DFT results

2H-AgFeO2 (P63/mmc, #194) / r2SCAN+U / n-type DOS effective mass: 1.3 m_0 / CB effective density of states at 300 K: 3.5e+19 per cm³ / energy distance to the next-lowest conduction band with the same spin orientation: 0.01 eV / valence-band hole effective mass: 4.1 m_0 / DOS effective mass m*_DOS (holes): 11 m_0 / valence-band effective DOS at 300 K: 9.6e+20 per cm³
AlNbO4 (C2/m) / r2SCAN / n-type DOS effective mass: 1.8 m_0 / CB effective density of states at 300 K: 6.3e+19 per cm³ / energy of the next conduction band above the lowest one: 0.01 eV / valence-band hole effective mass: 9.4 m_0 / DOS effective mass m*_DOS (holes): 5.1 m_0 / valence-band effective DOS at 300 K: 2.9e+20 per cm³